Simulation summary

Crystal & Space group & Case & Functional & Average nearest-neighbour interatomic distance [angstrom] & Slab thickness d between the centres of the outermost atoms [angstrom] & Closest atom–atom distance [angstrom] \\
\hline
In2NP & P3m1 & (11-20) surface, 7.8 Å film & GGA-PBE & 2.230 & 6.954 & 2.084 \\